Calculated properties

r2SCAN run on amorphous InGaZnO4, O atom (bonded to 1 In, 1 Ga and 2 Zn at 1.87 to 2.12 Å), defect-free, quenched sample 6 (remark: such values missed their lab check; a learned potential made the glass) finished: C_Q(¹⁷O) = 3.50 MHz, EFG asymmetry parameter η = 0.39